Compound  Symmetry  Functional  Result
BaCu2Al5  Immm  DFT (r2SCAN)  permittivity at 633 nm (ε1) 3.8; permittivity at 633 nm (ε2) 36
C$_{12}$H$_{15}$FN$_2$O$_4$  C2  r²SCAN+rVV10  electrons per atom (filled shells, N 2p) 3.4; band centre from the valence band top (filled shells, N 2p) -5.75 eV; electrons per atom (filled shells, F 2p) 5.3; band centre from the valence band top (filled shells, F 2p) -4.74 eV
BaSbTe$_3$  P2$_1$2$_1$2$_1$  r²SCAN+rVV10 shifted to the HSE06 gap  refractive index at long wavelengths 4.26; electronic permittivity 18.1; refractive index at 589 nm 3.75; birefringence at long wavelengths 1.191; birefringence at 589 nm 0.416; onset of direct absorption at 1 per μm 0.98 eV
MnRh$_5$  Cmmm  DFT (r2SCAN)  nearest neighbours (Mn–Rh) 2.68 Å; nearest neighbours (Rh–Rh) 2.68 Å
Fe$_8$RuS$_8$  Fm$\bar{3}$m  DFT (r2SCAN)  formation energy -0.49 eV per atom
Cu$_5$ZnSb  P4/mmm  DFT (r2SCAN)  formation energy 0.05 eV per atom
MnCoCuZn  F$\bar{4}$3m  DFT (r2SCAN)  absorption of a small sphere in water (400 to 700 nm) 21 μm²/μm³; absorption of a small sphere in water (700 to 1350 nm) 6.0 μm²/μm³
RbKBeH$_4$  Cmcm  DFT (r2SCAN)  field gradient Vzz (Rb) -4.94 ×10²¹ V/m²; field gradient's asymmetry (Rb) 0.50; quadrupole coupling size (Rb) 16.0 MHz; highest NQR line (Rb) 8.31 MHz; field gradient Vzz (K) 2.77 ×10²¹ V/m²; field gradient's asymmetry (K) 0.19
Cr$_3$MnB$_4$  Pmm2  DFT (r2SCAN)  mean Bader charge (Cr) 0.85 e; mean Bader charge (Mn) 0.69 e; mean Bader charge (B) -0.81 e
La$_2$CuAu$_2$  C2/m  DFT (r2SCAN)  elastic constant (C11) 71.8 GPa; elastic constant (C12) 63.2 GPa; elastic constant (C13) 54.4 GPa; elastic constant (C22) 89.0 GPa; elastic constant (C23) 65.0 GPa; elastic constant (C33) 77.0 GPa
Cs3YTh2S6  C2/m  r²SCAN+rVV10  states at the Fermi level per eV per atom of its element (Y 4d) 1.08; states at the Fermi level per eV per atom of its element (Th 6d) 1.32; states at the Fermi level per eV per atom of its element (Th 5f) 0.41; states at the Fermi level per eV per atom of its element (S 3p) 0.090
In$_2$TaCl$_6$  I4/mmm  r²SCAN+rVV10 shifted to the HSE06 gap  refractive index at long wavelengths 2.11; electronic permittivity 4.45; refractive index at 589 nm 2.20; birefringence at long wavelengths 0.055; birefringence at 589 nm 0.068; onset of direct absorption at 1 per μm 2.54 eV